First-principles data

- subsurface interstitial Si under the Al-terminated γ-TiAl(110) surface, indices of the four-atom cell, 1.5 Si atoms/nm², most stable site up to 2.15 Å deep: rev-vdW-DF2 (remark: a whole plane shifted sideways, so it may depend on the slab's size; metastable, as a structure with a displaced host atom lies over 1 eV lower) Si height above the topmost atoms of the clean surface -2.16 angstrom, nearest Si–Al separation 2.31 angstrom, nearest Si–Ti separation 2.36 angstrom, net Bader charge of Si -2.19 e